Simulation summary

Co at the Σ11 (113)[1-10] symmetric tilt grain boundary in fcc Rh, segregant areal density 1.19 nm^-2 by GGA-PBEsol (remark: the same calculation in r2SCAN missed its lab check) -> ΔE_seg of the lowest-energy segregation site vs. the most stable bulk Rh site (negative = favourable) -0.09 eV